When the K₂PdS₂(010) surface in Cmc2₁, #36 (17.2 Å thick) is calculated with r2SCAN, the CBM depth below vacuum is 2.84 eV.